Simulation summary

- WSTe (space group P-6m2), neutral Te-on-W antisite (next to 6 S), 24-atom cell, from the pure elements: LDA (remark: doubtful: it includes the strain energy of another functional's geometry) E_f 4.43 eV
- fluorite-type CoSi2 (space group Fm-3m), (110) surface, 7.5 Å film: PBE density of states N(E) averaged over approximately EF ± 0.2 eV 0.644 states/eV per atom
- Mg4Zn3O7 (space group C2/m), (100) surface, 9.5 Å film: HSE06@PBE calculated Eg (direct) 4.181 eV
- NiAu(10-10) slab (space group R-3m, #166), 4.9-Å-thick slab: PBE density of states N(E) averaged over approximately EF ± 0.2 eV 1.389 states/eV per atom, degree of spin polarisation around EF -73.69 %, maximum local spin moment 0.804 μB